Computed values

## Pb3HgSeTe3 (space group Amm2)
r²SCAN results
calculated band gap: 0.47 eV

## lanthanum yttrium platinum germanide (LaYPtGe) (space group Amm2)
HSE06 results
remark: without LO-TO splitting
top optical phonon: 177 cm⁻¹

## KTlGe (space group P-6m2)
MACE-MPA-0 (machine-learned potential) results
elastic constant C44: 7.00 GPa
Poisson's ratio (Hill average): 0.286
longitudinal speed of sound in a polycrystal: 2.451 km/s
transverse speed of sound in a polycrystal: 1.341 km/s
elastic Debye temperature: 136.2 K

## intermetallic Au2CuSn (space group P4/mmm)
r²SCAN results
resistivity times mean free path, ρλ (in the basal plane): 9.557 10⁻¹⁶ Ω m²
resistivity times mean free path, ρλ (along c): 8.984 10⁻¹⁶ Ω m²